First-principles data

ZnZr2N (space group R-3m, rhombohedral) by DFT (PBEsol) -> bulk modulus B 135 GPa
Cd4S3Te (space group Cm) by Stillinger-Weber (force field) -> bulk modulus B 56 GPa
Al4NiY2Si2 (space group I4/mmm, tetragonal) by PET-OMat-S (machine-learned potential) -> bulk modulus B 93 GPa
SnZnO3 (space group R32, rhombohedral) by DFT (PBEsol) -> bulk modulus B 171 GPa